Calculated properties

Within PET-MAD-S 1.6+D3(BJ) (machine-learned potential), Hg<sub>2</sub>PbS<sub>3</sub>TeZn (Pmm2) is found to have a formation enthalpy of -0.44 eV per atom.
GaNb (P2<sub>1</sub>/m) was studied in r2SCAN+SOC, where its electronic density of states near the Fermi level (within about 0.4 eV) equals 0.288 states/eV per atom.
Within PET-OMat-S (machine-learned potential), S<sub>2</sub>Sc<sub>2</sub>Te (P-3m1) is found to have a cell volume per atom of 23.1 A^3/atom.
NbO<sub>4</sub>Sc (Cmc2<sub>1</sub>) (+1.6% biaxial strain in the (001) plane) was studied in r2SCAN (remark: without LO-TO splitting), where its top zone-centre optical mode equals 946 1/cm.
BaCaP<sub>2</sub>Zn (Cmc2<sub>1</sub>) was studied in PBEsol, where its effective mass of electrons equals 0.31 mₑ.
Within BEEF-vdW, MgTaZn2 (Fm-3m) is found to have a minimum optical phonon frequency ω<sub>min</sub> at the Γ point (imaginary modes negative) of 143.2 1/cm.
Within r2SCAN, AgBa<sub>4</sub>Li<sub>3</sub>Sb<sub>4</sub> (Imm2) (remark: doubtful) is found to have an effective mass of electrons of 0.31 mₑ.
BaCu<sub>4</sub>P<sub>2</sub> (Cmmm) was studied in MACE-MPA-0 (machine-learned potential), where its formation enthalpy equals -0.42 eV per atom.
Within BLYP, In5PAs3Sb (Imm2) is found to have a computed E<sub>gap</sub> of 0.00 eV.
Within r2SCAN+rVV10, VNiC (P-62m) is found to have a computed E<sub>gap</sub> of 0.00 eV.
Al<sub>5</sub>AsN<sub>2</sub>P<sub>2</sub> (Imm2) was studied in EV93, where its average ε<sub>∞</sub> equals 7.578 and its direction-averaged n(0) equals 2.753.
Ni4AuIn3 (P4/mmm) was studied in SevenNet-l3i5 (machine-learned potential) (remark: doubtful: it relaxed to a cell whose proportions differ from the given one's by over 8%; without LO-TO splitting), where its top zone-centre optical mode equals 200 1/cm.
Within r2SCAN, HfRhSi<sub>2</sub> (Pmn2<sub>1</sub>) is found to have a computed E<sub>gap</sub> of 0.00 eV.
Within r2SCAN+rVV10, As<sub>2</sub>Ba<sub>2</sub>MnO<sub>2</sub>Zn<sub>2</sub> (I4/mmm) (-1% biaxial strain in the (001) plane) is found to have a cell volume per atom of 18.8 A^3/atom.
Co<sub>3</sub>NbS<sub>4</sub> (P-43m) was studied in PBEsol (remark: not the ground state; doubtful: the run may have ended in a false, metastable or unconverged electronic or spin state), where its formation enthalpy equals -0.45 eV per atom.
Within r2SCAN, MgNi<sub>3</sub>S<sub>4</sub> (P-43m) (+4.5% shear strain between [001] and [110]) is found to have a minimum optical phonon frequency ω<sub>min</sub> at the Γ point (imaginary modes negative) of 96.74 1/cm.
CdMg<sub>2</sub>O<sub>4</sub>Zn (R-3m) was studied in PBEsol (remark: doubtful), where its harmonic average of the effective mass of holes over crystal directions equals 1.082 mₑ.
Within PBEsol, GaLiPt (P6<sub>3</sub>/mmc) (on the lattice of ZrPtGa) is found to have an electronic density of states near the Fermi level (within about 0.2 eV) of 0.347 states/eV per atom.
LuAlTa2O8 (P2/m) was studied in PBEsol, where its bulk modulus B<sub>0</sub> equals 209 GPa.
BiO<sub>4</sub>Sc (P2/c) was studied in PBEsol (remark: doubtful), where its harmonic average of the effective mass of holes over crystal directions equals 2.218 mₑ.
Within PBEsol+D3(BJ), AlAs<sub>2</sub>Ga (P3m1) (+1.5% biaxial strain in the (0001) plane, other dimensions held) is found to have a strain energy of 5.702 meV atom⁻¹ and a half-trace of the in-plane stress tensor (compression negative) of 2.657 GPa.
Within HSE06+D3(BJ), S<sub>2</sub>Se<sub>2</sub>SnTi (P-3m1) (at 6 GPa) (remark: without LO-TO splitting) is found to have a top zone-centre optical mode of 398 1/cm.
Within PBEsol, IrMn<sub>7</sub> (I4/mmm) (remark: doubtful) is found to have a formation enthalpy of -0.08 eV per atom.
Within HSE06, Cu<sub>2</sub>Ti<sub>3</sub>Zn (P4/mmm) is found to have an electronic density of states near the Fermi level (within about 0.2 eV) of 0.471 states/eV per atom, an electron spin polarization in an energy window around E<sub>F</sub> of 9.16 % and a maximum spin magnetic moment on a single atom of 0.898 μ_B.